Simulation summary

The ligand transfer F* + TiCl4 → Cl* + TiFCl3, which hands Cl to a top Ga atom (originally bonded to 3 F and 2 O; already with 1 Cl in place of as many F) on fluorinated β-Ga2O3(010), with 11.6 F per nm² (1.37 nm² cell) was studied in r2SCAN+rVV10 (remark: the ligand ends on another atom; the surface is metastable, as it has a lower form), where its Cl-Ga distance in the product between the atoms that were meant to bond equals 3.50 Å.